Simulation summary

| Compound | Symmetry | Functional | Remark | Mixing energy relative to AgZn₅ and AgMg₅ in the P6̄2m structure [meV atom⁻¹] |
|---|---|---|---|---|
| AgMg₄Zn | Cmmm | MACE-MPA-0 (machine-learned potential) | doubtful: the cell and its end members may not have kept one structure | -42.04 |